formula; space group; system; theory; remark; result
hydrogen-containing amorphous carbon (36 at.% H, cell formula C96H54); -; reaction C=C + HF → C(F)-CH of one molecule with one C=C bond, at one 1.35 Å bond picked as typical, with the attacked C bonded to 3 C, and the double bond's other C to 1 H and 2 C at angles of 120° and 124° to the bond; PBE0-D3(BJ) on r²SCAN+rVV10 geometries; "the same calculation in r2SCAN+rVV10 missed its lab check on reaction energies; the glass is a bond-switching model"; E(product) − E(empty glass) − E(free molecule) 0.01 eV
wurtzite zinc oxide; P6_3mc; vacant Zn site paired with a substitutional F impurity at the O site, spin-1/2 center with charge 0 and roughly C1 symmetry; DD-PBE0 on HSE06 geometries; -; "sum of F atomic spin populations 0.00 electrons; sum of O atomic spin populations 0.98 electrons; sum of Zn atomic spin populations 0.02 electrons"
the reaction Ta(NH3)I* → Ta(NH2)I* + H* on N-terminated ε-TaN(10-11); -; -; rev-vdW-DF2; "this method missed its lab check; the barrier may be too low, as DFT didn't follow the whole path"; forward activation barrier from the adsorbed reactant 0.58 eV
shorted capacitor of wurtzite Al0.67Sc0.33N (0001) on Pt(111) and under Al(111); -; 8 cation planes thick, ordered alloy with zigzag chains of the rarer cation, fcc Pt and fcc Al strained to fit the film, abrupt single-domain model, polarized toward the top interface, at the interface that the polarization points away from; r²SCAN+rVV10; not checked against measurements; "area-normalised count of contacts from film nitrogen to electrode platinum 10.9 per nm²; smallest interatomic separation between film-side N and electrode-side Pt 2.09 Å; mean separation of film N and electrode Pt atoms in contact across the interface 2.13 Å; area-normalised count of contacts from film scandium to electrode platinum 14.5 per nm²; smallest interatomic separation between film-side Sc and electrode-side Pt 2.66 Å; mean separation of film Sc and electrode Pt atoms in contact across the interface 3.30 Å"
m-HfO2 (-101) slab in vacuum (P21/c, 8 cation layers); -; NH groups replacing surface oxygen one for one, 3 per 35 Å² on each face; r²SCAN on r²SCAN+rVV10 geometries; not checked against measurements; "specific surface energy (mean of both faces, relative to the crystal and free NH3 and H2O at 0 K) 3.01 J/m^2; total energy referenced to the monoclinic (P21/c) bulk crystal and isolated NH3 and H2O at T = 0 K 814.3 meV per cation; ΔE per O → NH substitution vs. the bare slab (NH3 in, H2O out, negative if favorable) 1.005 eV"
monoclinic Bi4I; C2/m; r2SCAN-relaxed structure, b < c < a; r²SCAN+SOC; without dispersion, so weakly bound layers or chains may lie too far apart; ⟨vF⟩ 4.18 ×10⁵ m/s
gas-phase reaction Lu(NMe2)3 → Lu(NMe2)2 + NMe2; -; -; a collision-limit estimate on ωB97M-V//PBE0-D3(BJ); not checked against measurements; "log10 of the upper limit to the high-pressure-limit rate constant (s⁻¹) at 200 °C -18.0; log10 of the upper limit to the high-pressure-limit rate constant (s⁻¹) at 300 °C -11.4; log10 of the upper limit to the high-pressure-limit rate constant (s⁻¹) at 400 °C -6.8"
amorphous HfO2 on amorphous SiO2; -; "interstitial H (charge -1; 0.5 Å into the amorphous SiO2 from the interface; nearest its centre are H at 0.0 Å, Hf at 1.8 Å and O at 2.5 Å) in a stack"; PBEsol on HSE06 geometries; "atoms' shifts narrowly missed their lab check; one small model of the interface; includes a wider rearrangement of the stack"; "initial-state Hf 4f BE with the defect minus that without it, for one atom 1.8 Å from the defect center -0.32 eV; initial-state O 1s BE with the defect minus that without it, for one atom 2.5 Å from the defect center -0.40 eV; defect-induced O 1s core-level binding energy shift (initial-state approximation, single atom at 2.6 Å from the defect centre, lower-valued of 2 groups there) -0.10 eV; defect-induced initial-state O 1s binding-energy shift for one atom 2.6 Å from the defect center (higher-valued of 2 site types at that distance) 0.61 eV; initial-state O 1s BE with the defect minus that without it, for one atom 2.7 Å from the defect center -0.27 eV; initial-state O 1s BE with the defect minus that without it, for one atom 2.9 Å from the defect center 0.43 eV"
gaseous [SnEt2]2; -; -; PBE0-D3(BJ); -; "dipole moment of the molecule, μ 0.62 D; HOMO energy, E_HOMO -5.49 eV; calculated HOMO–LUMO gap 2.73 eV; vibrational zero-point energy 679.9 kJ/mol; S⦵(298 K) 588 J/(mol K); harmonic frequency of the strongest IR band 3026 cm⁻¹"
silicon-I; -; substitutional Pt; DD-RSH-CAM; -; "most positive stable charge 1 e; lowest charge state that is stable -1 e"
gaseous HfCl4(OMe2); -; -; PBE0-D3(BJ); -; "shortest Hf–Cl bond distance between the central atom and a ligand 2.324 Å; longest hafnium-chlorine distance from centre to ligand 2.348 Å; Hf-O internuclear separation (center-ligand) 2.354 Å; q_IAO of the central Hf 1.24 e; QTAIM atomic charge q(Hf) at the central atom 2.49 e"
a-InGaZnO4 obtained at a quenching rate of 270 K ps⁻¹; -; O atom (bonded to 2 In, 1 Ga and 1 Zn at 1.93 to 2.28 Å), defect-free, melt-quenched sample 8; HSE06 on r²SCAN geometries; "such values missed their lab check; a learned potential made the glass"; electric quadrupole coupling constant C_Q of the O-17 nucleus 5.32 MHz
gaseous Nb(SH)2⁺; -; triplet, cation of: bis(sulfanyl)niobium; ωB97M-V//ωB97X-D3(BJ); the singlet is spin-contaminated, so the true gap is probably about twice this; electronic energy difference (singlet minus triplet) 0.23 eV
gaseous GaCl3(OMe2); -; name: trichloro(dimethyl ether)gallium; binary-encounter-Bethe (BEB) theory on Hartree-Fock orbitals with an ωB97M-V threshold; not checked against measurements; "electron-impact TICS at 12 eV 0.108 Å²; electron-impact TICS at 15 eV 1.86 Å²; electron-impact TICS at 20 eV 5.84 Å²; electron-impact TICS at 30 eV 11.7 Å²; electron-impact TICS at 50 eV 16.9 Å²; electron-impact TICS at 70 eV 18.1 Å²"
gas-phase reaction TaCl4(dmp) → TaCl4 + dmp; -; dmp: 3-dimethylaminopropyl; a collision-limit estimate on CCSD(T)//PBE0-D3(BJ); not checked against measurements; "log10 of the upper limit to the high-pressure-limit rate constant (s⁻¹) at 200 °C -13.2; log10 of the upper limit to the high-pressure-limit rate constant (s⁻¹) at 300 °C -7.1; log10 of the upper limit to the high-pressure-limit rate constant (s⁻¹) at 400 °C -2.9"
S at the Σ5 (001) twist boundary in face-centred cubic Cu; -; 1 solute atom per 0.64 nm²; RPBE; only its sign in r2SCAN was checked against measurements; free-surface minus interface segregation energy per solute atom (Rice-Wang, negative = embrittling), with the solute at its as-cleaved surface site -1.48 eV
the gas-phase dissociation RhCp(CO)(CNMe) → RhCp(CO) + CNMe; -; CNMe: methyl isocyanide; PBE0-D3(BJ)//ωB97X-D3(BJ); "not checked against measurements; a ground state's spin is unsure"; bond strength (BDE, 0 K) 2.47 eV
surface reaction (CH3)3CNH2_ads → CH3C(CH2)(CH3)NH2_ads + H_ads on single-crystal Ru(0001); -; -; harmonic transition-state theory on rev-vdW-DF2; this method missed its lab check on barriers; "log10(kf/s⁻¹) at 200 °C 7.8; log10(kf/s⁻¹) at 300 °C 8.6; log10(kf/s⁻¹) at 400 °C 9.2; log10(k_rev/s⁻¹) at 300 °C, per site at unit coverages 5.7; log10 of the reactive uptake coefficient per gas-surface collision at T = 300 °C 0.0"
4H-SiC; P63mc; F on C's site, 4H polytype, charge 0, spin 1/2, on the quasi-cubic site of C, about Cs symmetry, nucleus: F with 1 Si at 1.65 Å, part of the defect, 2.27 Å from the atom with the most spin; PBEsol on HSE06 geometries; -; spin density integrated over the atom's Voronoi cell 0.018 electrons
acid dissociation C6H14NO4⁺ ⇌ C6H13NO4 + H⁺ in water; -; ligand, in any protonation state: bicinate; ωB97M-V/SMD//B3LYP-D4 with 12 explicit outer waters; the method's mean absolute error on like measurements is 1.1 log units; "acid ionization constant (pK_a) at 25 °C -0.4; standard Gibbs free energy change for the reaction at 25 °C -2.3 kJ/mol"
fourth transition state in the aqueous cleavage of the Si-N bond of Si(NH2)2F-NHSiH3 (a cluster model of silicon nitride) by HCl; -; "3 further explicit waters, etchant at 1 mol/L, its parts already together, associative path; at this point: Si-Cl forms"; ωB97M-V/SMD//B3LYP-D4; -; "WBI of the Si–N bond to the leaving group 0.42; intrinsic atomic orbital partial charge on the central silicon atom 1.76 e; leaving-nitrogen IAO charge -0.94 e; Wiberg bond index of the forming Si–Cl bond 0.26"
fluorine-covered α-cristobalite SiO2(101) at 4.9 F atoms/nm²; -; etch step (*O)3SiF + COF2(g) → (*O)2SiF2 + *OCOF (COF2 breaking the Si-O back bond), supercell cross-section 1.63 nm²; r²SCAN+rVV10; charges from the smooth valence density; "q_Bader(reacting Si) at the TS 3.27 e; q_Bader(reacting O) at the TS -1.41 e; q_Bader(reacting C) at the TS 2.25 e; q_Bader(reacting F) at the TS -0.67 e"
interstitial O2 molecule in a-GaZnO with Ga:Zn = 2:1; -; charge 0, as a triplet O2 molecule, with O bonded to Zn at 2.34 Å, Zn at 2.48 Å, and O bonded to Zn at 2.37 Å; r2SCAN; a learned potential made the glass; "O–O bond distance 1.226 Å; largest harmonic vibrational wavenumber with only the defect atoms free to move 1413 cm⁻¹; mean Bader atomic charge QB of the specified O atoms -0.11 e"
hexagonal MoC (molybdenum monocarbide); P-6m2; substitutional Al impurity at the C site; r2SCAN; not checked against measurements; defect formation energy of dissolved Al, carbon chemical potential from diamond, Al from its bulk 5.50 eV